crystal & space group & method & heaviest directional mass among electrons and holes [m0] \\
\hline
SnPtS & R3 & r²SCAN+rVV10 & 0.98 \\